Simulation summary

Crystal	Space group	Method	B_0 [GPa]
L12 HoAl3	-	r2SCAN meta-GGA	85
Ge6SiO8	F-43m	r2SCAN meta-GGA	44